First-principles data

- YSI (Pmmn): rVV10 average electron effective mass 0.73 m_e
- CdPb5S6 (P-3m1): DFT (PBEsol) (remark: doubtful) average electron effective mass 0.23 m_e